Computed values

Crystal	Symmetry	Case	Theory	Remark	Highest-frequency Γ mode without LO–TO splitting [cm⁻¹]
tetragonal Fe5Ni	P4/mmm	+1.5% uniaxial strain along [001]	GGA-PBEsol	not the ground state; without LO-TO splitting	324
orthorhombic Sc2Pd2Zn	Immm	-	GGA-PBEsol	without LO-TO splitting	264